compound, space group, system, method, remark, result
Nb2In, Cmcm, -, r²SCAN, -, volume per atom 19.1 Å3/atom
TaNi7, I4/mmm, -, EAM (force field), without LO-TO splitting, highest optical phonon frequency at Γ 307 cm-1
MnAgCu2, R-3m, at 15 GPa, r²SCAN, -, net spin moment 0.00 μ_B/atom
In2Ga4Te5Se, Cm, -1.5% (010) biaxial strain, DFT-LDA, -, calculated lowest direct band-gap energy E_dir 0.671 eV